Calculated properties

r²SCAN with HSE06 band edges gives a Cl-for-O substitution (Cl_O) in Ca6HfO8 (Fm-3m) (Wyckoff site 24e at 0.22, 0, 0, growth conditions giving the lowest defect formation energy) (remark: further charges may be stable) a formation energy with Fermi level at valence band top (charge +1) of -3.08 eV. r2SCAN gives a dilute La solute in SrRuO3 (Pnma) (remark: it replaces Sr) a heat of solution at saturation of 0.08 eV and a change of volume of 1.8 Å³ per solute atom. r²SCAN+rVV10 with HSE06 band edges predicts that a Mg-for-Ga substitution (Mg_Ga) in silver gallium telluride (I-42d) (Δμ at the growth limit of lowest defect ΔH_f) has a formation energy with Fermi level in mid gap of 0.17 eV. r2SCAN gives a random mixed crystal of Fe0.25Zr0.75Pt3 (Pm-3m) a volume of 15.9 Å³/atom. r2SCAN gives Be migration by the interstitial mechanism in Sc2O3 (Ia-3) (bixbyite, charge +2) a migration barrier (in all three dimensions) of 1.63 eV. HSE06 predicts that a Mg vacancy (V_Mg) in MgHgSe2 (P-4m2) (remark: further charges may be stable) has a transition level above valence band (+4/+2) of 0.05 eV, a transition level below conduction band (+4/+2) of 1.46 eV, a transition level above valence band (+2/0) of 0.60 eV, a transition level below conduction band (+2/0) of 0.91 eV, a transition level above valence band (0/-2) of 0.92 eV and a transition level below conduction band (0/-2) of 0.59 eV. r2SCAN predicts that HfZr5N6 (C2/m) has a nearest neighbours (Hf–N) of 2.25 Å and a nearest neighbours (Zr–N) of 2.29 Å. r²SCAN with HSE06 band edges predicts that a H interstitial (H_i) in SrHfSi3O9 (P-6c2) (Δμ at the growth limit of lowest defect ΔH_f) has a formation energy with Fermi level in mid gap of 1.14 eV. r²SCAN with HSE06 band edges predicts that a Sn-for-In substitution (Sn_In) in orthorhombic lanthanum indate (Pnma) (remark: further charges may be stable) has a unpaired electrons (charge +1) of 0.00 and a unpaired electrons (charge 0) of 1. HSE06 gives a Mn2Ga2S5(0001) slab (P-3m1) (S termination above Ga, from the bulk band edges) an electron affinity of 3.62 eV. HSE06 gives a HfTi2Ni4Sb4(101) slab (I-42m) (Ni termination above TiSb, from the bulk band edges) an electron affinity of 3.79 eV. r²SCAN with HSE06 band edges gives a Tb-for-Li substitution (Tb_Li) in Li5ReO6 (C2/m) (4g (0, 0.32, 0)) (remark: further charges may be stable) a zero phonon line (hole capture at charge +1) of 2.49 eV, a relaxation energy (hole capture at charge +1) of 0.93 eV, a mean phonon energy (hole capture at charge +1) of 77 meV, a lower bound on the Huang Rhys factor (hole capture at charge +1) of 12.0, a classical barrier to nonradiative capture (hole capture at charge +1) of 0.66 eV and an emission peak if radiative (hole capture at charge +1) of 1.56 eV. r²SCAN+rVV10 predicts that C14H14N2Na2O5 (Pc) has an exfoliation energy of 13.2 meV/Å², an exfoliation energy of 8 meV/atom, a layer step in vacuum level of 0.56 eV, a layer thickness between outermost nuclei of 14.59 Å and a layer spacing in the crystal of 14.90 Å. r²SCAN with HSE06 band edges predicts that an O interstitial (O_i) in 3R-LaCuO2 (Δμ at the growth limit of lowest defect ΔH_f) (remark: further charges may be stable) has a formation energy with Fermi level at valence band top (charge 0) of 0.73 eV, a formation energy with Fermi level at valence band top (charge -1) of 2.78 eV and a formation energy with Fermi level at valence band top (charge -2) of 5.35 eV. r²SCAN+rVV10 gives the (010) surface of Ag(NH3)Br (P21/m) (ending in H over AgNHBr, from the bulk band edges) an ionization energy of 5.51 eV. r²SCAN+rVV10 gives a CdIn4Sb4Se(10-11) slab (R3m) (Sb termination above In, Sb and In) a work function of 4.03 eV. r2SCAN gives a Cu4Ti7S16(10-11) slab (R3m) (4 S termination above Cu, 3 Ti and Cu) a work function of 5.62 eV. r²SCAN+rVV10 predicts that a CuGa3As2Te2(114) slab (P-4m2) (CuGa3As2Te2 termination above CuGa3As2Te2) has a calculated gap at face of 0.40 eV. r2SCAN predicts that a F-for-O substitution next to a N-for-O substitution (F_O–N_O) in θ-aluminium oxide (C2/m) has a lowest energy found relative to the nearest pair (charge 0, 3.86 Å apart) of 0.26 eV and a lowest energy found relative to the nearest pair (charge 0, 4.24 Å apart) of 0.48 eV. HSE06 predicts that a Mg vacancy (V_Mg) in Cu2MgO4 (I41/a) (remark: further charges may be stable) has a transition level above valence band (+2/0) of 0.83 eV, a transition level below conduction band (+2/0) of 1.29 eV, a transition level above valence band (0/-1) of 1.04 eV, a transition level below conduction band (0/-1) of 1.08 eV, a transition level above valence band (-1/-2) of 1.20 eV and a transition level below conduction band (-1/-2) of 0.92 eV. HSE06 predicts that a copper(II) tungstate(01-1) slab (P-1) (O termination above Cu, from the bulk band edges) has an electron affinity of 3.87 eV. r2SCAN gives a scandium sesquisulfide(010) slab (C2/m) (ScS2 termination above Sc2S2) an outer atoms move out from slab middle (S) of 0.04 Å and an outer atoms move out from slab middle (Sc) of -0.28 Å. HSE06 gives a H interstitial (H_i) in yttrium metaborate (Ibam) (remark: further charges may be stable) a transition level above valence band (+1/-1) of 3.58 eV and a transition level below conduction band (+1/-1) of 3.35 eV. HSE06 gives a neodymium(III) perchlorate(10-10) slab (P63/m) (a half-occupied layer of O termination above a half-occupied layer of O and Cl, from the bulk band edges) (remark: 4f levels left out) an electron affinity of 3.21 eV.